Calculated properties

thermal rhodium ALD on Rh(100) with CpRh(ethylene)2 pulsed first and N₂H₄ second, doses: 10 Pa for 2 s then 100 Pa for 10 s, with 5 s purges by a mean-field microkinetic model on r²SCAN+rVV10//rev-vdW-DF2 (worse than guessing on published processes) (remark: this model missed its lab check; the precursor already loosens a ligand as it lands; the model has no sink for the precursor's carbon, so any that stays limits growth; self-limited growth, with solid C favoured) → net Rh loading per cycle at T = 400 °C 0.15 atoms/nm²